First-principles data

Calculations on MoTi (Pm-3m) with r2SCAN yield a volume per atom of 15.7 Å3/atom. With r2SCAN+rVV10, we obtain for Ru(10-11) on top of ZnSiN2(010) a shortest interfacial contact distance of 2.05 Å and an interface dipole potential of 0.185 eV. With r2SCAN+rVV10 with HSE06 band edges, we obtain for Si(110) with a CsO(011) overlayer a valence band offset ΔEv (positive if lower in Si) of -0.139 eV and a conduction band offset ΔEc (positive if lower in Si) of 1.97 eV. With HSE06 + spin-orbit coupling, we obtain for the interface of Si0.5Ge0.375Sn0.125 with Si1−xGex (x = 0.5625), (001) orientation, at the in-plane lattice constant of Si a conduction band offset ΔEc (positive if lower in Si0.5Ge0.375Sn0.125) of 0.0795 eV, a valence band offset ΔEv (positive if lower in Si0.4375Ge0.5625) of 0.202 eV, a theoretical band gap of Si0.5Ge0.375Sn0.125 of 0.452 eV and a theoretical band gap of Si0.4375Ge0.5625 of 0.733 eV. Calculations on Fm-3m PbSe(110) on Fd-3m Ca2Ta2O7(110) with r2SCAN+rVV10 with HSE06 band edges yield a valence band offset ΔEv (positive if lower in Ca2Ta2O7) of 2.81 eV and a conduction band offset ΔEc (positive if lower in Ca2Ta2O7) of -0.587 eV. With r2SCAN+rVV10 with HSE06 band edges, we obtain for NaCl(100) with a RbI(100) overlayer a valence band offset ΔEv (positive if lower in NaCl) of 1.36 eV and a conduction band offset ΔEc (positive if lower in NaCl) of -0.724 eV. With r2SCAN+rVV10, we obtain for monoclinic MoO2(010) on top of AlP(110) (remark: this method failed a lab check: work of separation) a work of separation per unit area of 1.45 J m⁻². Calculations on KF(100) with a cubic GaN(110) overlayer with r2SCAN+rVV10 with HSE06 band edges yield a valence band offset ΔEv (positive if lower in KF) of 3.64 eV and a conduction band offset ΔEc (positive if lower in KF) of -1.75 eV. Calculations on Ba2Bi2O5(100) with an AlGaN2(110) [wurtzite (10-10)] overlayer with r2SCAN+rVV10 with HSE06 band edges yield a valence band offset ΔEv (positive if lower in Ba2Bi2O5) of 0.147 eV and a conduction band offset ΔEc (positive if lower in Ba2Bi2O5) of 1.81 eV. Calculations on Pb2ZrTiO6(110) [perovskite (100)] on top of XeF2(101) with r2SCAN+rVV10 yield a work of separation per unit area of 0.631 J m⁻², a shortest interfacial contact distance of 2.21 Å and an interface dipole potential of 0.551 eV. Calculations on a Ni3P(110) contact on Ge2Sb2Te5(0001) with r2SCAN+rVV10 with HSE06 band edges (remark: this method failed a lab check: a barrier's change between two metals on one substrate) yield an n-type SBH of 0.0878 eV and a p-type SBH of 0.245 eV. Calculations on TiAl(101) on top of KAgO(101) with r2SCAN+rVV10 (remark: this method failed a lab check: work of separation) yield a work of separation per unit area of 2.18 J m⁻².